Calculated properties

RbAmTe4 [P4/nbm] by HSE06 → theoretical E_gap 0.00 eV
ThMgSn [I4/mmm, no. 139] by r2SCAN → orbital-resolved DOS at EF for Th 6d (eV⁻¹ per Th atom) 0.58, orbital-resolved DOS at EF for Th 5f (eV⁻¹ per Th atom) 0.22, orbital-resolved DOS at EF for Sn 5s (eV⁻¹ per Sn atom) 0.016, orbital-resolved DOS at EF for Sn 5p (eV⁻¹ per Sn atom) 0.16
Rh₂ZrAl [I4/mmm, no. 139] by r2SCAN → density of states at the Fermi energy 0.29 per eV per atom
BaAl2Ge2O8 [C2/c] by r²SCAN shifted to the HSE06 gap → direct optical absorption onset E_onset at 1 μm⁻¹ 6.42 eV, theoretical absorption onset relative to the band gap 0.49 eV, direct optical absorption onset E_onset at 10 μm⁻¹ 7.04 eV, direct-transition absorption coefficient α(589 nm) 0.00 per μm, limiting efficiency of a 0.5-micrometre-thick solar cell based on the direct absorption spectrum 0.0 %
Sc₂Zn₁₆Si [R3m, no. 160] by r2SCAN → density of states at the Fermi energy 0.24 per eV per atom
Mg₈Ir₂Bi [Cm, no. 8] by r2SCAN → (ρλ)_max (worst transport axis) 37.1 ×10⁻¹⁶ Ω m²
NaAg₂AlF₆ [R3̄, no. 148] by r2SCAN → V/N 12.4 Å^3/atom
Fr₂HgPo₂ [C2/m, no. 12] by r²SCAN shifted to the HSE06 gap+SOC → static refractive index n(0) 2.48, ε∞ 6.16, real part of the complex refractive index at 589 nm 3.25, long-wavelength Δn 0.719, birefringence at 589 nm 1.981, direct optical absorption onset E_onset at 1 μm⁻¹ 1.45 eV
Sc4InSnN2 [P-6m2] by r2SCAN → G 78.2 GPa, modulus of elasticity 191 GPa, transverse contraction ratio 0.22, calculated density 5.38 g/cm³, B 113 GPa, universal anisotropy factor AU 0.03
KInSnCl4 [I4mm] by r²SCAN+rVV10 → density of states effective mass for electrons 1.5 m_0, Nc at 300 K 4.8e+19 cm⁻³, energy separation to the next conduction band 0.00 eV, hole effective mass mh* 0.25 m_0, DOS effective mass m*_DOS (holes) 0.88 m_0, effective density of states at the valence band edge at 300 K 2.1e+19 cm⁻³
Rb3Sr(PO4)2 [C2/m] by HSE06 → maximum absolute site-projected moment within O spheres 0.31 μB
LaIrSn₂ [Cmcm, no. 63] by r2SCAN → real part of the dielectric constant at a wavelength of 633 nm 3.6, absorptive part ε2 of the complex permittivity for 633 nm light 19